Calculated properties

Q: What does PBEsol give for Ti3PtSi4 in Pm (-0.75% uniaxial strain along [001])?
A: The density of electronic states g(E) within roughly 0.2 eV on either side of the Fermi level is 0.646 states/eV per atom, the E_strained − E_unstrained is 0.302 meV/atom and the axial stress under uniaxial loading (tensile positive) is -0.709 GPa.

Task: estimate the PBEsol result for tetragonal intermetallic Hf5Ni3 in No. 123.
Answer: density of electronic states g(E) within roughly 0.2 eV on either side of the Fermi level 0.887 states/eV per atom

Task: estimate the PBEsol result for orthorhombic intermetallic Ir6NiRu in No. 65 ((001) plane strained biaxially by +2.4%, remaining dimensions unchanged) (remark: doubtful: the average over energy may be far from the value at the Fermi level itself, and can even change the other way).
Answer: density of electronic states g(E) within roughly 0.2 eV on either side of the Fermi level 1.175 states/eV per atom

Q: What does HSE12s give for orthorhombic gold tin arsenide (Au5SnAs2) in No. 71?
A: The density of electronic states g(E) within roughly 0.2 eV on either side of the Fermi level is 0.285 states/eV per atom.

Q: What does LDA give for rhombohedral ScGeSbSe4 in No. 160 (+1.6% biaxial strain parallel to (0001))?
A: The density of electronic states g(E) within roughly 0.2 eV on either side of the Fermi level is 0.072 states/eV per atom, the E_strained − E_unstrained is 3.538 meV/atom and the half-trace of the in-plane stress tensor (compression negative) is 1.580 GPa.

Q: What does r2SCAN give for rhombohedral molybdenum silver chloride (MoAgCl6) in No. 148 (-1% [1-100] uniaxial strain)?
A: The density of electronic states g(E) within roughly 0.2 eV on either side of the Fermi level is 0.513 states/eV per atom, the spin polarization near the Fermi level is 100 %, the highest spin magnetic moment among all atomic sites is 0.889 Bohr magnetons, the E_strained − E_unstrained is 0.168 meV/atom and the axial stress under uniaxial loading (tensile positive) is -0.267 GPa.

Q: What does PBEsol give for rhombohedral intermetallic Co4Fe in No. 166?
A: The density of electronic states g(E) within roughly 0.2 eV on either side of the Fermi level is 1.090 states/eV per atom, the spin polarization near the Fermi level is -58.32 % and the highest spin magnetic moment among all atomic sites is 2.355 Bohr magnetons.

Task: estimate the r2SCAN result for CoSn8 in P-62m (remark: doubtful).
Answer: density of electronic states g(E) within roughly 0.2 eV on either side of the Fermi level 0.500 states/eV per atom

Q: What does TM give for eta-AuSn4 in Ccce (started as Ccce)?
A: The density of electronic states g(E) within roughly 0.2 eV on either side of the Fermi level is 0.440 states/eV per atom.

Q: What does PBEsol+SOC give for CoPd5 in R32?
A: The density of electronic states g(E) within roughly 0.2 eV on either side of the Fermi level is 1.376 states/eV per atom, the highest spin magnetic moment among all atomic sites is 2.152 Bohr magnetons and the highest atom-resolved orbital moment m_L in absolute value is 0.122 Bohr magnetons.

Q: What does OFR2 give for cubic barium strontium scandium oxide (Ba2SrScO6) in No. 225?
A: The density of electronic states g(E) within roughly 0.2 eV on either side of the Fermi level is 1.581 states/eV per atom.

Task: estimate the HSE06+D3(BJ) result for NbMo2S3Se3 in P3m1 (-1% uniaxial strain along [1-100]).
Answer: density of electronic states g(E) within roughly 0.2 eV on either side of the Fermi level 0.208 states/eV per atom